DFT results

In2Sb2S3Te3 in R-3m | HISS+SOC | theoretical band gap: 0.0 eV